BN(C(CH₃)(NCH₃))(CH₃)* → Me-amd* + B* on Ru(0001), Me-amd: N,N'-dimethylacetamidinate / harmonic transition-state theory on optB88-vdW//rev-vdW-DF2 (remark: the same calculation in rev-vdW-DF2 missed its lab check on barriers) / log10 of the forward rate constant in s⁻¹ (200 °C): 0.8 / log10 of the forward rate constant in s⁻¹ (300 °C): 2.9 / log10 of the forward rate constant in s⁻¹ (400 °C): 4.3 / log10 of the backward rate constant in s⁻¹ (300 °C, per site at unit coverages): 8.2
reaction SiCl₂CH₃* → CH₃* + SiCl₂* on Ni-terminated δ-Ni₂Si(100) (axes b < a < c) / harmonic transition-state theory on r2SCAN+rVV10//rev-vdW-DF2 (remark: the same calculation in rev-vdW-DF2 missed its lab check on barriers) / log10 of the forward rate constant in s⁻¹ (200 °C): 3.5 / log10 of the forward rate constant in s⁻¹ (300 °C): 5.1 / log10 of the forward rate constant in s⁻¹ (400 °C): 6.2 / log10 of the backward rate constant in s⁻¹ (300 °C, per site at unit coverages): 9.7
N₂H₄* + Br* → NH₂NH* + HBr* on Mo(110) (3.6 Br/nm² precoverage), slab cell with a surface area of 1.12 nm² / harmonic transition-state theory on optB88-vdW//rev-vdW-DF2 (remark: the same calculation in rev-vdW-DF2 missed its lab check on clean surfaces' barriers) / log10 of the forward rate constant in s⁻¹ (200 °C, per site at unit coverages): -5.9 / log10 of the forward rate constant in s⁻¹ (300 °C, per site at unit coverages): -2.5 / log10 of the forward rate constant in s⁻¹ (400 °C, per site at unit coverages): 0.0 / log10 of the backward rate constant in s⁻¹ (300 °C, per site at unit coverages): 7.6
dissociation of adsorbed CHCHCHC into adsorbed CCHCHC and H on Si/Ti-terminated C54 TiSi₂(131) (a < b < c setting) / harmonic transition-state theory on optB88-vdW//rev-vdW-DF2 (remark: the same calculation in rev-vdW-DF2 missed its lab check on barriers) / log10 of the forward rate constant in s⁻¹ (200 °C): 3.1 / log10 of the forward rate constant in s⁻¹ (300 °C): 4.9 / log10 of the forward rate constant in s⁻¹ (400 °C): 6.1 / log10 of the backward rate constant in s⁻¹ (300 °C, per site at unit coverages): 8.4